Calculated properties

Q: What does r²SCAN give for a Ga atom (bonded to 4 O at 1.81 to 1.87 Å) (the higher in coupling of 2 such) in amorphous Ga-Zn oxide (Ga:Zn = 2:1) (defect-free, quenched sample 7) (remark: such values missed their lab check; a learned potential made the glass)?
A: The ⁷¹Ga quadrupole coupling C_Q (eQV_zz/h) is 12.3 MHz and the asymmetry η_Q of the quadrupole coupling tensor is 0.36.

Q: What does HSE06 give for an O dangling bond (backed by one Si) with added F near the interface of SiO2 on Si0.75Ge0.25(001) strained to Si (in the amorphous SiO2, 5.4 Å away from interface 1) (remark: one site in one model; shallow levels aren't counted; a lower structure may be missing; the passivant doesn't stay bonded at the defect; the defect moves or rebonds away from this site)?
A: The defect charge q stable over the whole Si0.75Ge0.25 bandgap is -1 e.